DFT-PBEsol gives L21 HfCo2Ga an electronic density of states near the Fermi level (within about 0.4 eV) of 0.579 states/eV per atom, a DOS spin polarization near EF of 30.43 % and a largest local magnetic moment (spin contribution) of 0.533 Bohr magnetons. GFN1-xTB (tight binding) predicts that SnCSi8 (Cm) has a shear sound speed (polycrystalline) of 3.897 km s⁻¹ and a Debye temperature (elastic) of 476.6 K. HISS predicts that a neutral cobalt vacancy defect in a sheet of cobaltic chloride (32 atoms/cell) (remark: doubtful) has a conduction band minimum below the vacuum level of 7.45 eV. vdW-DF3-opt2 predicts that a (110) slab of Sc3ZnAl2 (P4/mmm) (d_slab = 4.6 Å) has an electronic density of states near the Fermi level (within about 0.2 eV) of 0.986 states/eV per atom.